Task: estimate the HSE result for Be replacing Si adjacent to F replacing C in 4H-carborundum [P6<sub>3</sub>mc, No. 186] (4H polytype, charge 0, spin 1/2, on the hexagonal site of Si and the quasi-cubic site of C, about C1 symmetry, nucleus: C with 4 Si at 1.88 to 1.89 Å, 4.6 Å from the atom with the most spin) (remark: this charge is never the stable one).
Answer: A(¹³C) principal value (smallest in magnitude) 16.1 MHz, middle principal component of the carbon-13 HFC tensor (ordered by magnitude) 16.2 MHz, largest-magnitude principal value of the ¹³C hyperfine tensor 20.1 MHz and core-polarization correction to the ¹³C Fermi-contact hyperfine coupling -1.01 MHz

Q: What does HSE give for Be on C's site next to N on C's site in C [Fd-3m] (charge +1, spin 1, about C3v symmetry, nucleus: C with 4 C at 1.49 to 1.55 Å, 1.49 Å from the atom with the most spin, mean of 3 alike)?
A: The A(¹³C) principal value (smallest in magnitude) is -3.08 MHz, the middle principal component of the carbon-13 HFC tensor (ordered by magnitude) is -6.30 MHz, the largest-magnitude principal value of the ¹³C hyperfine tensor is -6.36 MHz and the core-polarization correction to the ¹³C Fermi-contact hyperfine coupling is -0.40 MHz.